Simulation summary

r2SCAN+rVV10 predicts that LiBePO<sub>4</sub> (Pnn2, orthorhombic) has a formation energy of -2.69 eV per atom.
r2SCAN predicts that Na<sub>5</sub>InO<sub>4</sub> (P-42m, tetragonal) has a formation energy of -1.35 eV per atom.
BSE on r2SCAN gives NH<sub>4</sub>F (P6<sub>3</sub>mc, hexagonal) a linear dichroism of the N K edge of 0.703 Mb and a depth of the N K edge's first peak under the conduction band by the Bethe-Salpeter equation of 0.3 eV.
HSE06 predicts that Ga<sub>2</sub>AsSeBr (Pmn2<sub>1</sub>, orthorhombic) has a net magnetic moment of 0.00 μB per atom.
r2SCAN predicts that LuNiCdIn<sub>4</sub> (P4/mmm, tetragonal) has a resistivity at 300 K of 11.8 μΩ cm.
r2SCAN predicts that Ca<sub>2</sub>Ta<sub>2</sub>O<sub>7</sub> (P2<sub>1</sub>, monoclinic) has an electronic permittivity of 4.17, a lowest optical vibration at Γ of 48 cm⁻¹, a highest vibration at Γ, with the longitudinal shift of 901 cm⁻¹, a mean frequency of the polar vibrations of 105 cm⁻¹ and an ions' part of the static permittivity of 26.0.
r2SCAN gives ScVSi (P4/nmm, tetragonal) a density of 4.14 g/cm³, a cohesive energy of 5.14 eV/atom and a states at Fermi level of 0.499 per eV per atom.
r2SCAN predicts that Au3ScBr6 (P312) has an electronic permittivity of 4.49, a lowest optical vibration of 33 cm⁻¹, a highest vibration at Γ, with the longitudinal shift of 254 cm⁻¹, a largest principal refractive index of 2.34 and a largest principal Born charge of Sc of 5.16 e.
r2SCAN predicts that SrTl<sub>4</sub> (I4/m, tetragonal) has a formation energy of -0.23 eV per atom.
r2SCAN gives CsNb<sub>3</sub>Sn<sub>5</sub> (P6/mmm, hexagonal) a formation energy of -0.10 eV per atom.
PBEsol gives BaPtBi (P-6m2) a volume of 30.2 Å³ per atom.
r2SCAN gives Li<sub>2</sub>RhN (P-3m1, trigonal) a net magnetic moment of 0.00 μB per atom.
r2SCAN gives Cs<sub>2</sub>LiTlF<sub>6</sub> (Fm-3m, cubic) an electronic permittivity of 2.50, a lowest optical vibration at Γ of 81 cm⁻¹ and a highest vibration at Γ, with the longitudinal shift of 431 cm⁻¹.
r2SCAN+rVV10 gives LaYAs<sub>4</sub> (Cc, monoclinic) a volume of 23.6 Å³ per atom.
rev-vdW-DF2 predicts that Na(NH<sub>3</sub>)I (Cc, monoclinic) has a formation energy of -0.63 eV per atom.
r2SCAN predicts that LiTh<sub>3</sub>AsO<sub>5</sub> (R-3m, rhombohedral) has a volume of 16.3 Å³ per atom.